Calculated properties

1. L11 CoPt, double counting: fixed, bands: r2scan, kelvin: 600: r2SCAN+DMFT at 600 K with a fixed double counting sensitivity of the electrical resistivity to a factor-of-ten decrease in the assumed scattering rate 35 %, paramagnetic DMFT electronic thermal conductivity at 600 K 49.3 W/(m K)
2. V7Fe17Ga4Al4 (I4/mmm), double counting: fixed, bands: r2scan, kelvin: 600: r2SCAN+DMFT at 600 K with a fixed double counting sensitivity of the electrical resistivity to a factor-of-ten decrease in the assumed scattering rate 26 %, paramagnetic DMFT electronic thermal conductivity at 600 K 1.6 W/(m K)
3. TaFe6Ge6 (P6/mmm), double counting: fixed, bands: r2scan, kelvin: 600: r2SCAN+DMFT at 600 K with a fixed double counting sensitivity of the electrical resistivity to a factor-of-ten decrease in the assumed scattering rate 11 %, paramagnetic DMFT electronic thermal conductivity at 600 K 11.0 W/(m K)
4. Mn5Fe2H13 (P-31c): r2SCAN+DMFT at 600 K with a fixed double counting sensitivity of the electrical resistivity to a factor-of-ten decrease in the assumed scattering rate 1 %, DMFT-calculated S²/ρ in the PM phase at 600 K 15.5 μW/(cm K²), paramagnetic DMFT electronic thermal conductivity at 600 K 1.3 W/(m K)
5. TiMnCo4Zn2 (P4/mmm), double counting: fixed, bands: r2scan, kelvin: 600: r2SCAN+DMFT at 600 K with a fixed double counting sensitivity of the electrical resistivity to a factor-of-ten decrease in the assumed scattering rate 24 %, paramagnetic DMFT electronic thermal conductivity at 600 K 7.5 W/(m K)
6. Ta4Co25 (I-43m): r2SCAN+DMFT at 600 K with a fixed double counting sensitivity of the electrical resistivity to a factor-of-ten decrease in the assumed scattering rate 11 %, paramagnetic DMFT electronic thermal conductivity at 600 K 14.3 W/(m K)
7. ThMn3NiP12 (R-3), double counting: fixed, bands: r2scan, kelvin: 600: r2SCAN+DMFT at 600 K with a fixed double counting sensitivity of the electrical resistivity to a factor-of-ten decrease in the assumed scattering rate 56 %
8. MnFeCoAl2B2 (P2/m), double counting: fixed, bands: r2scan, kelvin: 600: r2SCAN+DMFT at 600 K with a fixed double counting sensitivity of the electrical resistivity to a factor-of-ten decrease in the assumed scattering rate 40 %, paramagnetic DMFT electronic thermal conductivity at 600 K 7.3 W/(m K)